Simulation summary

triclinic CuV₂Te₂O₁₀ in P1̄ was studied in r2SCAN+U, where its Cu-site Vzz equals 17.5 ×10²¹ V/m², its Cu-site field-gradient asymmetry parameter equals 1, its Cu quadrupolar coupling constant CQ (absolute value) equals 92.8 MHz, its highest zero-field quadrupole resonance frequency of the Cu nuclei equals 53.6 MHz, its V-site Vzz equals -4.50 ×10²¹ V/m² and its V-site field-gradient asymmetry parameter equals 0.44.

Within r2SCAN+U, monoclinic Tl₂NpI₂Br₄ in C2/m is found to have a computed Eg^dir of 1.69 eV and a computed band-gap energy (incl. SOC) of 1.57 eV.

Within r²SCAN, orthorhombic Y₂CoPdAl₄ in Amm2 is found to have a per-atom electron population of the occupied Al(3p) states of 2.3 and a centroid of the occupied Al 3p PDOS (EF = 0) of -2.75 eV.

Within r²SCAN, Ni5GaAl2 in I4/mmm is found to have a real part of the dielectric function at 633 nm of -4.5 and an imaginary dielectric function ε2(633 nm) of 16.

tetragonal sodium tetrafluorobromate(III) in I4/mcm was studied in r²SCAN, where its E_hull equals 0.0 meV/atom, its cohesive energy Ec equals 2.66 eV/atom and its density equals 3.50 g/cm³.

Within r²SCAN, triclinic InPuO₄(OH)₂ in P1̄ is found to have a valence-band separation Ev1 − Ev2 within the VBM spin channel of 0.18 eV.

SrCa3IrO6 in C2 was studied in HSE, where its computed band gap Eg equals 1.57 eV.

Within r2SCAN+rVV10, tetragonal FrLiMgPo₂ in I4̄m2 is found to have a computed band gap Eg of 1.96 eV.

orthorhombic In₂HfO₅ in Pnma was studied in r²SCAN, where its C11 equals 227 GPa, its C12 equals 140 GPa, its C13 equals 96.2 GPa, its C22 equals 244 GPa, its C23 equals 121 GPa and its C33 equals 266 GPa.

SrLa6In5 in Immm was studied in r²SCAN, where its minimum La–La interatomic distance equals 3.17 Å, its La–In nearest-neighbor distance equals 3.31 Å and its Sr–La nearest-neighbor distance equals 3.64 Å.

monoclinic La₄BiTe₂Se in P2/m was studied in r2SCAN+rVV10, where its per-atom electron population of the occupied La(5d) states equals 2.1, its per-atom electron population of the occupied La(4f) states equals 0.2, its centroid of the occupied La 4f PDOS (EF = 0) equals -2.00 eV, its per-atom electron population of the occupied Bi(6s) states equals 1.5, its centroid of the occupied Bi 6s PDOS (EF = 0) equals -10.99 eV and its per-atom electron population of the occupied Bi(6p) states equals 3.6.

YAgGa3 in I4mm was studied in r²SCAN, where its reflectance dip wavelength equals 490 nm and its reflectance R(λ_dip) equals 59 %.

Within HSE, Ho4O4(BO3)Cl in P21/c (remark: 4f levels left out) is found to have a computed Eg^dir of 6.47 eV.

trigonal ScHf₃Zn₈ in P3m1 was studied in r²SCAN, where its shear modulus μ equals 69.5 GPa, its modulus of elasticity in tension equals 173 GPa, its lateral contraction ratio ν equals 0.24, its density equals 9.41 g/cm³, its hydrostatic bulk modulus equals 113 GPa and its universal anisotropy index A^U equals 0.00.

Within r2SCAN+rVV10, RbMnThS3 in Cmcm is found to have a Rb-site Vzz of 1.26 ×10²¹ V/m², a Rb-site field-gradient asymmetry parameter of 0.64, a Rb quadrupolar coupling constant CQ (absolute value) of 4.08 MHz, a highest zero-field quadrupole resonance frequency of the Rb nuclei of 2.17 MHz, a Mn-site Vzz of -5.46 ×10²¹ V/m² and a Mn-site field-gradient asymmetry parameter of 0.94.

Within r²SCAN, MgZrSn in P4/nmm is found to have an average Bader volume per Mg atom of 6.9 Å3, an average Bader volume per Zr atom of 19.6 Å3 and an average Bader volume per Sn atom of 40.1 Å3.

tetragonal La₂Ni₃P₄ in P4̄m2 was studied in r²SCAN, where its bulk modulus equals 126 GPa.

monoclinic Cu₃MnO₆ in P2₁/c was studied in HSE, where its size of the largest magnetic moment inside any manganese atomic sphere equals 2.61 μ_B and its size of the largest magnetic moment inside any copper atomic sphere equals 0.49 μ_B.

Within r2SCAN+rVV10 shifted to the HSE06 gap, hexagonal CsCmTe₂ in P6₃/mmc is found to have a computed energy difference ΔE (absorption onset minus band gap) of 0.14 eV, a direct optical absorption onset E_onset at 10 μm⁻¹ of 2.75 eV, an α_direct at λ = 589 nm of 0.77 per μm and a η_max of an ideal 0.5 μm thick solar cell (direct transitions only) of 18.9 %.

orthorhombic Sc₄In₃Sn in Pmm2 was studied in r²SCAN, where its unscreened intraband plasma energy equals 3.08 eV, its lowest principal unscreened plasma frequency equals 2.43 eV, its lowest bulk plasmon energy equals 12.84 eV, its αs (opaque sample) equals 50 %, its visible transmittance T_vis at a film thickness of 10 nm equals 33 % and its bandwidth of hyperbolic dispersion equals 0.00 eV.

Within r²SCAN, tetragonal Sr₃LaSi₈ in P4̄m2 is found to have a bulk modulus of 64 GPa.

monoclinic Sc₄RuSb in P2₁/m was studied in r²SCAN, where its maximum sphere-projected spin moment equals 0.29 μ_B.

Within r2SCAN+rVV10, monoclinic Rb₂CePu₂S₆ in C2/m is found to have a magnetization of 0.35 T and a P(EF) of 100 %.

Within r²SCAN, cubic Laves phase YbFe2 in Fd-3m is found to have an unscreened intraband plasma energy of 1.92 eV, a lowest bulk plasmon energy of 10.25 eV, a plasmonic quality factor −ε1/ε2 at 633 nm of 0.05, an αs (opaque sample) of 38 %, a visible transmittance T_vis at a film thickness of 10 nm of 21 % and a mean ε2 over 800–2500 nm (interband only, no Drude term) of 50.

Within r²SCAN, rhombohedral Rb₄NaF₆ in R3̄c is found to have a per-atom electron population of the occupied Rb(4p) states of 6.0, a centroid of the occupied Rb 4p PDOS (EF = 0) of -7.10 eV, a per-atom electron population of the occupied F(2p) states of 5.7 and a centroid of the occupied F 2p PDOS (EF = 0) of -0.69 eV.

C8H8NO9Pr in P-1 was studied in r2SCAN+rVV10, where its electron effective mass equals 4.10 m_0.

Within r²SCAN, orthorhombic Sr₂LaCu₂GaO₇ in Ima2 is found to have a mean Bader charge on strontium atoms of 1.62 e, a mean Bader charge on lanthanum atoms of 2.10 e, a mean Bader charge on copper atoms of 1.08 e, a mean Bader charge on gallium atoms of 1.85 e and a mean Bader charge on oxygen atoms of -1.33 e.

Within r2SCAN+rVV10, Na3La2PuS6 in C2/m is found to have an average Bader volume per Na atom of 9.5 Å3, an average Bader volume per La atom of 21.0 Å3, an average Bader volume per Pu atom of 20.6 Å3 and an average Bader volume per S atom of 33.9 Å3.

monoclinic Rb₃BP₂ in C2/c was studied in r2SCAN+rVV10, where its C11 equals 33.0 GPa, its C12 equals 13.1 GPa, its C13 equals 15.5 GPa, its C22 equals 29.2 GPa, its C23 equals 14.0 GPa and its C33 equals 33.2 GPa.

Within r²SCAN, cubic TaRh₂Cu in Fm3̄m is found to have a per-atom electron population of the occupied Ta(5d) states of 3.7, a centroid of the occupied Ta 5d PDOS (EF = 0) of -3.74 eV, a per-atom electron population of the occupied Rh(4d) states of 8.3, a centroid of the occupied Rh 4d PDOS (EF = 0) of -3.42 eV, a per-atom electron population of the occupied Cu(3d) states of 9.7 and a centroid of the occupied Cu 3d PDOS (EF = 0) of -2.73 eV.

Within r²SCAN, orthorhombic ScPtGaGe in Cmc2₁ is found to have a per-atom electron population of the occupied Sc(3d) states of 1.9, a centroid of the occupied Sc 3d PDOS (EF = 0) of -2.64 eV, a per-atom electron population of the occupied Pt(5d) states of 8.9, a centroid of the occupied Pt 5d PDOS (EF = 0) of -4.55 eV, a per-atom electron population of the occupied Ga(4s) states of 1.1 and a centroid of the occupied Ga 4s PDOS (EF = 0) of -7.59 eV.

trigonal Na₂CeF₆ in P321 was studied in r²SCAN, where its density-of-states mass of conduction electrons equals 28 m_0, its effective conduction band density of states (300 K) equals 3.7e+21 per cm³, its spacing of the two lowest CBs equals 0.04 eV, its effective hole mass equals 5.2 m_0, its hole density-of-states effective mass equals 16 m_0 and its effective density of states in the valence band at 300 K equals 1.6e+21 per cm³.